{"formula": "monoclinic Sb₂O₃ (antimony sesquioxide)", "sg": "P2₁/m", "observed": "Sb2O3 (orthorhombic, Pccn): optical gap 3.3 eV", "xc": "r2SCANh", "calculated smallest direct gap [eV]": 3.944}
{"formula": "monoclinic C₁₅H₇Cl₂N₄O₂", "sg": "P2₁/c", "case": "at 1 GPa", "xc": "r2SCAN+D3(BJ)", "calculated smallest direct gap [eV]": 0.337}
{"formula": "trigonal Mg₅HgS₄Te₂", "sg": "P3m1", "xc": "HSE06", "calculated smallest direct gap [eV]": 1.332}
{"formula": "C2H6Cl5TaTe", "sg": "Cmc21", "xc": "r2SCAN+D3(BJ)", "calculated smallest direct gap [eV]": 2.065}
{"formula": "triclinic C₂H₇N₃O₂", "sg": "P1̄", "case": "-2.4% biaxial strain in the (010) plane", "xc": "HSE06+D3", "calculated smallest direct gap [eV]": 5.156, "hole mass (harmonic mean over directions) [m_e]": 3.229, "energy relative to the unstrained cell [meV/atom]": 1.402, "mean in-plane stress, positive in tension [GPa]": -0.871}
{"formula": "orthorhombic Rb₂TlPO₄", "sg": "Imm2", "case": "on the lattice of K2TlPO4", "xc": "SCAN", "calculated smallest direct gap [eV]": 4.387}
{"formula": "In3GaAl2As6", "sg": "Cm", "case": "+2.4% biaxial strain in the (001) plane", "xc": "r2SCANh", "calculated smallest direct gap [eV]": 1.009, "median energy of the optical transitions [eV]": 4.457}
{"formula": "rhombohedral Ag₆SeO₆", "sg": "R3̄", "xc": "MS2", "remark": "doubtful: the gap is so narrow that the bands may be crossed or inverted", "calculated smallest direct gap [eV]": 0.575}
{"formula": "cubic Cs₂AgSbF₆", "sg": "Fm3̄m", "case": "on the lattice of Cs2KSbF6", "xc": "HSE06", "calculated smallest direct gap [eV]": 4.248, "median energy of the optical transitions [eV]": 11.62}
{"formula": "monoclinic S (elemental sulfur)", "sg": "P2₁/c", "case": "-2.4% biaxial strain in the (100) plane", "xc": "HSE03", "calculated smallest direct gap [eV]": 3.091}
{"formula": "orthorhombic Ba₃ZrTi₂O₉", "sg": "Pmm2", "case": "+3% biaxial strain in the (010) plane, other dimensions held", "xc": "PBEsol", "calculated smallest direct gap [eV]": 2.564}
{"formula": "FePTe", "sg": "P21/c", "xc": "r²SCAN", "calculated smallest direct gap [eV]": 1.063}